First-principles data

Calculations on α-TiCl3 [R-3] with LDA yield a net spin moment of 0.25 μB per atom.
Calculations on the (11$\bar{2}$0) surface plane of beta-Zr$_{2}$N$_{2}$S (3.6 Å thin film) with r2SCAN yield an E$_{vac}$ − E$_{VBM}$ of 5.45 eV.